Simulation summary

formula  space group  system  theory  density of states effective mass of holes calculated with the HSE06 hybrid functional [m_0]
SnGe7Te8  R3m  -  HSE06 with spin-orbit coupling where it matters, at 300 K  0.33
ZnCd2MgO4  Imma  -  HSE06 with spin-orbit coupling where it matters, at 300 K  2.64
Cu2ZnSiTe2Se2  C2  carriers: holes  HSE06 with spin-orbit coupling where it matters, at 300 K  0.43
wurtz-stannite CdAg2GeS4  -  -  HSE06 with spin-orbit coupling where it matters, at 300 K  1.12
AgAl3As2Te2  P-4m2  -  HSE06 with spin-orbit coupling where it matters, at 300 K  1.15
luzonite-type GaIn3As4  P-43m  -  HSE06 with spin-orbit coupling where it matters, at 300 K  0.69
Mg2SrSb2  P-3m1  -  HSE06 with spin-orbit coupling where it matters, at 300 K  0.55
ZnTl2GeTe4  I-42m  -  HSE06 with spin-orbit coupling where it matters, at 300 K  1.15
Ag2GeS3  Cmc21  -  HSE06 with spin-orbit coupling where it matters, at 300 K  1.78
In2GeTe4  I-4  -  HSE06 with spin-orbit coupling where it matters, at 300 K  1.65
IrSbSe4  C2/m  -  HSE06 with spin-orbit coupling where it matters, at 300 K  0.76
Cd2MgSe2S  Cmc21  -  HSE06 with spin-orbit coupling where it matters, at 300 K  1.21
chalcopyrite BeGeP2  -  -  HSE06 with spin-orbit coupling where it matters, at 300 K  0.63
BiInTe  Pnma  -  HSE06 with spin-orbit coupling where it matters, at 300 K  0.84
zinc-blende GeC  F-43m  -  HSE06 with spin-orbit coupling where it matters, at 300 K  1.28
B3 beryllium selenide  -  -  HSE06 with spin-orbit coupling where it matters, at 300 K  0.90